First-principles data

## 4H-SiC in P63mc, interstitial C, 4H polytype, charge -2, C1 symmetry
PBEsol at r²SCAN's lattice results
d(C–C) at the defect: 1.464 Å

## dried a-SiO2 with strained, exposed Si atoms and 1.4 free OH groups per nm², C atom (in C8H11O2Si; bonded to 2 C and Si) of reacted SiPh(OMe)3 (split into C8H11O2Si (on O) and CH3O (on Si)), adsorbed at a surface density of 0.69 × 10¹⁴ per cm²
r²SCAN+rVV10 results
remark: one small patch, and a learned potential made the glass; the surface is metastable, as it has a lower form; other products may be lower
bond distance R(C–C): 1.40 Å
C-Si bond distance: 1.85 Å
vertical offset Δz from the highest non-H atom of the pre-adsorption surface: 1.7 Å

## aminated m-HfO2(001) with 3.8 bridging NH2/nm² and 3.8 bridging OH/nm², C atom (bonded to 2 C and N) of intact adsorbed aniline, adsorbed at a surface density of 0.95 × 10¹⁴ per cm²
r²SCAN+rVV10 results
remark: the surface is metastable, as it has a lower form
bond distance R(C–C): 1.39 Å
C-N bond distance: 1.42 Å
vertical offset Δz from the highest non-H atom of the pre-adsorption surface: 2.0 Å